Simulation summary

When the reaction O-AlMe(OiPr)* + N2O → O-Al(OMe)(OiPr)* + N2 (oxidant's insertion; following O-H* + AlMe2(OiPr) → O-AlMe(OiPr)* + CH4; the grafted Al is bonded to one O and one OH of the surface) on α-cristobalite SiO2(101) at a hydroxyl coverage of 4.9 nm⁻² (one OH per silanol Si) (simulation cell of area 1.63 nm²) is calculated with rev-vdW-DF2//r²SCAN+rVV10 (remark: not checked against measurements), the forward barrier from the adsorbed state is 1.64 eV, the transition state energy ETS referenced to the non-interacting reactants is 1.39 eV, the backward activation energy from the adsorbed product complex is 4.45 eV and the overall barrier Eb (biggest climb from any state to a downstream state, up to and including desorption) is 1.64 eV.